DFT results

Q: What does ωB97X-D3(BJ) give for the homogeneous gas reaction WF6 + SiHCl → W(SiHClF)F5 (bond insertion)?
A: The W-F distance (reacting bond in the first reactant) is 1.84 Å, the W-F Mayer bond order (reacting bond in the first reactant) is 1.09 and the Hirshfeld charge on the W in the first reactant is 0.99 e.

Q: What does r²SCAN-D4//rev-vdW-DF2 give for the sublimation 1/4 Ag4(C10H17N2)4(s) → AgC10H17N2(g) (C10H17N2 has SMILES CC1(C)CC2CC(C)(C)[N-]C2=N1) (molecular crystal, space group Fddd, 2 formula units per primitive cell, an ordered model of a disordered crystal) (remark: the same calculation in rev-vdW-DF2 missed its lab check on differences between like compounds)?
A: The static sublimation energy (no vibrations) is 315.3 kJ/mol and the sublimation enthalpy at 298 K is 307.9 kJ/mol.